Within SCAN, Ba4YSbS8 [Cmmm] is found to have a calculated smallest direct gap of 0.705 eV.